Calculated properties

Task: estimate the HSE06 ΔSCF on r2SCAN geometries result for an In atom (with a share of the trapped electrons; neighbours O at 2.11, 2.19, 2.27 and 2.34 Å; nearest metal Zn at 2.88 Å; 1.99 Å from the defect) at an O vacancy (charge 0; the missing O was bonded to 2 In and 2 Zn; nearest metals Zn at 1.7 Å, In at 2.0 Å, Zn at 2.3 Å, In at 2.5 Å and In at 3.2 Å) in amorphous multicomponent oxide with In, Ga and Zn cations in a mole ratio of 3:1:2 (remark: not checked against measurements; a learned potential made the glass; it may ionize in a larger cell).
Answer: EB(In 3d) − ⟨EB(In 3d, defect-free film)⟩ -0.68 eV

Task: estimate the RPBE on rescaled r2SCAN geometries result for an unsupported nanowire of diameter 1.27 nm with its axis along [111], made of nickel monoaluminide (NiAl) [Pm-3m] (54 atoms per repeat, as Al27Ni27) (remark: not checked against measurements).
Answer: energy per atom relative to the bulk crystal at 0 K 0.392 eV/atom and excess energy per unit nominal surface area at 0 K 1.65 J/m2

Task: estimate the vdW-DF2 result for N2H4/H(1 ML, fcc)/Ru(0001) (coverage 0.99 per nm², intact).
Answer: shortest bond length between an N atom of the adsorbate and an Ru atom of the surface 2.53 angstrom

Task: estimate the optB88-vdW//r2SCAN+rVV10 result for bis(ethylcyclopentadienyl)ruthenium adsorbed on a full inhibitor layer of butanal (bound by butanal + H* → C4H9O*; 3.0 per nm²) on hydroxylated monoclinic ZrO2(-111), with 4.5 bridging OH per nm² (1.33 nm² cell) (remark: not checked against measurements).
Answer: molecular adsorption energy, E(surface + molecule) − E(surface) − E(molecule) -0.89 eV

Task: estimate the RPBE molecular dynamics result for one impact of a neutral 15 eV Ar atom on bare Mo(110) (incident along the normal, aimed at a point 0.1 Å from the highest Mo atom, on a line that passes 0.10 Å from Mo at the top and 1.47 Å from Mo 2.1 Å below the top, slab at 0 K) (remark: not checked against measurements; one trajectory, not a mean).
Answer: number of slab bonds that remain broken 0.00

Q: What does HSE06 give for a vanadium-on-indium substitution in indium gallium zinc oxide (ZnInGaO4) [R3m]?
A: The nearest-neighbour V–O distance, charge state +2 is 1.73 angstrom, the Δr(V) from the lattice site, q = +2 is 0.28 angstrom, the nearest-neighbour V–O distance, charge state +1 is 1.92 angstrom, the Δr(V) from the lattice site, q = +1 is 0.03 angstrom, the nearest-neighbour V–O distance, charge state 0 is 2.05 angstrom and the Δr(V) from the lattice site, q = 0 is 0.01 angstrom.

Q: What does scalar-relativistic Hartree-Fock give for an isolated neutral W–Au atom pair (lowest electronic state found, head-on collision, by centre-of-mass energy) (remark: not checked against measurements)?
A: The minimum approach distance at an energy of 1000 eV is 0.774 angstrom and the minimum approach distance at an energy of 3000 eV is 0.586 angstrom.

Q: What does ωB97M-V//r2SCAN+rVV10 with a CCSD(T) cluster correction give for the reaction O-H* + SiMe3(OMe) + NH3 → O-SiMe3* + MeOH + NH3 (first ligand exchange) on hydroxylated (101) surface of α-cristobalite SiO2, 4.9 OH nm⁻², all single silanols (1.63 nm² cell) (remark: r2SCAN+rVV10 missed its lab check on barriers; a higher saddle may lie on the way; a lower path may exist; the saddle covers only a later part of the step)?
A: The barrier height referenced to the adsorbed state is 1.32 eV, the transition state energy with respect to the isolated reactants is -0.15 eV and the backward barrier from the adsorbed products is 1.27 eV.

Task: estimate the r2SCAN+rVV10 result for the reaction O-H* + HfCp(NMe2)3 → O-Hf(C5H5)(NMe2)2* + HNMe2 (HfCp(NMe2)3 = (cyclopentadienyl)tris(dimethylamido)hafnium) at a full inhibitor layer of butyl(dimethylamino)dimethylsilane (bound by SiMe2(nBu)(NMe2) + H* → SiC6H15* + C2H7N; 2.5 per nm²) on amorphous HfO2 with 6.7 OH per nm² (1.19 nm² cell) (remark: not checked against measurements; from a constrained structure, not a true saddle; one patch of a glass that a learned potential made).
Answer: TS energy relative to separated reactants 5.61 eV, surface reaction barrier starting from the adsorbed state 6.36 eV and change in transition-state energy on inhibition, inhibited minus uninhibited, most favourable site on each surface 7.34 eV

Q: What does ωB97M-V//ωB97X-D3(BJ) give for gaseous Ta(NEt)Cl3 (name: trichloro(ethylimido)tantalum) (remark: not checked against measurements)?
A: The vertical ionization energy is 9.76 eV, the ionization energy (adiabatic) is 9.20 eV, the VEA is 0.83 eV, the electron affinity E(optimized neutral) − E(optimized anion) is 1.24 eV and the anion VDE is 1.83 eV.

Q: What does PBEsol give for the band of the antisymmetric B-H stretch of BH2 bonded to two Ge (one mode per cell) at the reacting site after the step BH3(g) → BH2* + H* (at the two atoms of one dimer (bare Ge and bare Ge)) on clean Si(001)-2×1 (2.4 nm² cell) (remark: the product may have lower forms)?
A: The d_avg of the bonds involved in the stretching mode is 1.210 angstrom.

Task: estimate the harmonic transition-state theory on rev-vdW-DF2 result for cleavage of fluorine from surface-bound NbF4, with NbF3 and F both staying adsorbed, on NbSi2(10-12) terminated by silicon (remark: this method missed its lab check on barriers; the surface itself rearranges).
Answer: log10 of the forward rate constant in s⁻¹ at 200 °C 7.4, log10 of the forward rate constant in s⁻¹ at 300 °C 8.2, log10 of the forward rate constant in s⁻¹ at 400 °C 8.8 and log10 of the reverse rate constant in s⁻¹ at 300 °C, per site at unit coverages 6.6

Task: estimate the DD-RSH-CAM result for a tantalum-on-aluminum substitution (TaAl) in Al7N8Sc [Cm] (an ordered alloy, on the 2a site with 4 N neighbours at a mean 1.91 Å).
Answer: highest thermodynamically stable charge state 2 e

Task: estimate the HSE06+D3(BJ)//r2SCAN+rVV10 result for Pt4 cluster adsorbed on monolayer WS2 (unreacted with the surface) (remark: the same calculation in r2SCAN+rVV10 missed its lab check).
Answer: energy of the heaped or upright form less the flat-lying form -1.50 eV

Q: What does ωB97M-V//r2SCAN+rVV10 give for the reaction Ni* + 2 Cl* + 2 Hacac(g) → Ni(acac)2(g) + 2 HCl(g) at the added Ni atom (originally bonded to 4 Cl) on (10-14) surface of NiCl2 with one extra NiCl2 unit (1.44 nm² cell) (remark: r2SCAN+rVV10 missed its lab check on which materials etch; another spin state is close in energy)?
A: The net reaction energy per atom removed is 0.97 eV.

Task: estimate the LAK ΔSCF on r2SCAN geometries result for a Ga atom (with a share of the trapped electrons; neighbours O at 1.86, 1.91, 2.05 and 2.08 Å; nearest metal Zn at 2.35 Å; 1.82 Å from the defect) at an O vacancy (charge 0; the missing O was bonded to 1 Ga and 2 Zn; nearest metals Zn at 1.3 Å, Ga at 1.8 Å, Zn at 2.8 Å, Ga at 3.0 Å and Zn at 3.1 Å) in amorphous gallium zinc oxide with an atomic Ga:Zn ratio of 2:1 (remark: not checked against measurements; a learned potential made the glass; includes a lasting rearrangement of the glass).
Answer: EB(Ga 2p) − ⟨EB(Ga 2p, defect-free film)⟩ -1.38 eV

Q: What does r2SCAN+rVV10 + harmonic transition-state theory on rescaled rev-vdW-DF2 geometries and vibrations give for O migration (outward) at RuAl(100) (Al termination) (1.4 O atoms/nm², from its most stable site 2.15 to 4.3 Å deep to that up to 2.15 Å deep) (remark: not checked against measurements)?
A: The rate constant at 200 °C expressed as log₁₀(k/s⁻¹) is -12.7, the rate constant at 300 °C expressed as log₁₀(k/s⁻¹) is -8.3 and the rate constant at 400 °C expressed as log₁₀(k/s⁻¹) is -5.2.

Q: What does ωB97M-V//ωB97X-D3(BJ) give for the gas-phase dissociative ionization e⁻ + Sn(OH)(dmap) → Sn(dmap)⁺ + OH + 2 e⁻ (dmap: 1-dimethylamino-2-propoxo) (remark: not checked against measurements)?
A: The 0 K thermochemical limit for the reaction is 9.52 eV.

Q: What does r2SCAN+rVV10 give for hexafluoroacetylacetone (enol) adsorbed on amorphous Si3N4 with 4.3 NH2 and 4.3 NH per nm² (coverage 0.86 per nm², intact) (remark: not checked against measurements; one small patch, and a learned potential made the glass; the surface is metastable, as it has a lower form; at best metastable, as a reacted form is lower in r2SCAN+rVV10)?
A: The adsorption energy (negative if bound) is -0.80 eV.

Q: What does HSE06 on r2SCAN geometries give for an In atom (bonded to 6 O; 3.91 Å from the defect) at an O vacancy (charge 0; the missing O was bonded to 3 Ga; nearest metals Ga at 1.5 Å, Ga at 1.6 Å, Ga at 2.2 Å, Ga at 3.5 Å and Ga at 3.9 Å) in amorphous In-Ga oxide (In:Ga = 1:5) (remark: such values missed their lab check, which had only other elements; a learned potential made the glass)?
A: The ¹¹⁵In nuclear quadrupole coupling constant (C_Q) is 137 MHz.